First-principles data

crystal; case; functional; CBM depth below vacuum [eV]
KBiCl₄; 2D sheet; PBEsol; 4.71